First-principles data

[r²SCAN+rVV10] tetragonal MgAs2P2 (P41212): volume per atom = 21 A^3/atom
[HSE] monoclinic Tl2Ti2O5 (C2/m): calculated direct gap E_g^dir = 3.37 eV